At the DFT (PBEsol) level, the (100) ordered Ga0.2Al0.8As surface (space group Imm2) (8.0 Å film) shows a conduction band minimum below the vacuum level of 4.24 eV.
According to r2SCAN+SOC, ordered TiGa0.5Al0.5 (space group Pmmm) has an electronic density of states near the Fermi level (within about 0.4 eV) of 0.723 states/eV per atom.
At the PBE+D3(BJ) level, a sheet of BiInSe3 (space group P21/m) (2 layers) shows a ⟨dNN⟩ of 2.773 Å, a vertical distance between the top and bottom atoms of 16.14 Å and an average spacing between adjacent layers of 9.369 Å.
According to r2SCAN+rVV10, W2MoN3 (space group P-6m2) has an electronic density of states near the Fermi level (within about 0.4 eV) of 0.513 states/eV per atom.